L12 Ni3Ge (space group Pm-3m) by SOGGA → N(E) within ~0.4 eV of E_F 0.683 states/eV per atom